Crystal & Symmetry & Method & Result \\
\hline
ordered Sn₀.₅Ge₀.₅S₁.₅Se₀.₅ & P3m1 & PBE+D3(BJ) & lattice constant a 3.579 Å; lattice constant c 11.69 Å; density 4.692 g/cm³; mean distance to the nearest neighbour 2.532 Å \\
ordered GeS₀.₅Se₀.₅ & P2₁/c & r2SCAN+rVV10 & density 4.726 g/cm³; mean distance to the nearest neighbour 2.458 Å; lattice constant a 7.407 Å; lattice constant b 4.485 Å; lattice constant c 10.84 Å; β of the conventional cell 90.09 ° \\